Computed values

[r²SCAN on HSE06 geometries] monoclinic hafnium dioxide in P21/c, W–Ca complex (W_Hf–Ca_Hf), charge -1, spin 1/2, about C1 symmetry, nucleus: Hf with 7 O at 2.04 to 2.23 Å, 3.41 Å from the atom with the most spin (remark: hardly checked against measurements for such a metal; the isotropic part lacks core polarization): A_iso(¹⁷⁷Hf) = 25.5 MHz, dipolar ¹⁷⁷Hf hyperfine coupling constant T (A∥ = a_iso + 2T) = 0.71 MHz